DFT results

## CuN2O6 in Pbca, (0 0 1) face
r2SCAN+U+rVV10 results
ionization energy: 8.35 eV

## TaYPbSrO6 in R3
HSE06 results
calculated band gap: 4.74 eV

## PtFe2Si in F-43m, (3 3 1) face
r2SCAN results
E_surf: 1.71 J/m^2

## PdZr2N3 in P21/m, (10-1) surface
r2SCAN results
E_surf: 1.22 J/m^2

## AlMg15Te8Se8 in Cm, (0 1 0) face
r2SCAN results
E_surf: 0.54 J/m^2

## Ir8B8I in C2/m
r2SCAN results
elastic shear modulus: 32 GPa
modulus of elasticity in tension: 81 GPa

## Zr3GeO8 in I-42m
r2SCAN results
theoretical density: 5.97 g/cm³
signed distance to the hull of all other phases (positive above): 2 meV atom⁻¹
atomisation energy per atom: 6.91 eV/atom

## Ca12Si3O20H4 in P2_12_12
HSE06 results
calculated minimum direct band gap: 5.71 eV